| compound | space group | case | method | remark | charge transition level ε(+1/0) at the dislocation core, relative to the bulk VBM [eV] |
|---|---|---|---|---|---|
| InP | F-43m | In-site Mn in the core of the 90° In-core Shockley partial, Burgers vector 1/6⟨112⟩, line along ⟨110⟩, glide plane (111), core structure: glide set, with the double-period reconstruction, one defect per 16.7 Å of line | DFT (r2SCAN) | not checked against measurements; includes the potential of a charged line, which depends on the cell | 0.84 |